Calculated properties

silver tantalum niobium oxide (Ag2TaNbO6) (P4/mmm) / HSE06 hybrid DFT / theoretical least direct gap 3.05 eV / theoretical band gap with spin-orbit coupling 2.77 eV / theoretical least direct gap with spin-orbit coupling 2.95 eV
rubidium copper arsenide (Rb5CuAs2) (P63/mmc) / HSE06 hybrid DFT / theoretical least direct gap 0.90 eV / theoretical band gap with spin-orbit coupling 0.69 eV
GeV2O6 (P-1) / GW (G0W0 from HSE06) / theoretical least direct gap 2.66 eV / theoretical band gap with spin-orbit coupling 2.24 eV / distance between the two spins' valence tops 1.50 eV / distance between the two spins' conduction bottoms 0.55 eV / quasiparticle weight at valence top 0.75 / quasiparticle weight at conduction bottom 0.75
cesium sodium strontium chloride (CsNaSrCl4) (P21/m) / HSE06 hybrid DFT / theoretical least direct gap 6.12 eV / theoretical band gap with spin-orbit coupling 6.11 eV